HSE06 run on beta-zirconium chloronitride, 2D sheet, thickness of 2 layers finished: conduction band minimum below the vacuum level = 4.45 eV
PBE+D3(BJ) run on trigonal Sn2SeS3 (#164), 2D sheet, thickness of 3 layers finished: conduction band minimum below the vacuum level = 5.24 eV
HSE06@PBE run on monoclinic diantimony trisulfide (#12), 2D sheet, number of layers: 1 finished: conduction band minimum below the vacuum level = 4.57 eV
PBEsol run on trigonal Ga3AsSb2 (#156), (11-20) surface plane, 4.2 Å slab finished: conduction band minimum below the vacuum level = 3.88 eV
HSE06 run on aluminium antimonide, slab model of the (11-20) surface, thickness ≈ 11 Å, P substituted for the outermost Sb finished: conduction band minimum below the vacuum level = 3.84 eV
LAK run on trigonal In2AlSb3 (#156), (11-20) surface plane, 9.1 Å slab finished: conduction band minimum below the vacuum level = 3.73 eV
r2SCAN+D3(BJ) run on rhombohedral InGaSeTe (#160), 2D sheet, number of layers: 1 (remark: doubtful) finished: conduction band minimum below the vacuum level = 4.39 eV
PBEsol run on Si2COS (Cc), (010) surface, 6.2 Å film finished: conduction band minimum below the vacuum level = 2.88 eV
HSE06 run on Ga6Te3SeS2, neutral antisite Te on the S sublattice (Te_S) in a sheet, simulation box of 36 atoms (remark: doubtful) finished: conduction band minimum below the vacuum level = 3.68 eV
HSE06@PBE run on Bi2Sb4Te9, neutral vacancy on the Te sublattice (V_Te) (site 8 of 9) in a sheet, simulation box of 30 atoms finished: conduction band minimum below the vacuum level = 4.17 eV
HSE06 run on rock-salt potassium fluoride, (001) surface plane, 16.0 Å slab finished: conduction band minimum below the vacuum level = 0.82 eV
PBE run on trigonal CdZnSe2 (#156), (11-20) surface plane, 8.4 Å slab finished: conduction band minimum below the vacuum level = 4.12 eV